PBEsol run on Ga₃InN₄ in P3m1 finished: Voigt–Reuss–Hill shear modulus = 86.06 GPa, E_VRH = 220.8 GPa, elastic modulus C11 = 289.8 GPa, elastic modulus C12 = 113.5 GPa, elastic modulus C13 = 93.44 GPa
PET-OMAD-S (machine-learned potential) run on HfPbCSe in P3m1 (remark: doubtful: it includes the strain energy of another functional's geometry) finished: E_form = 0.07 eV per atom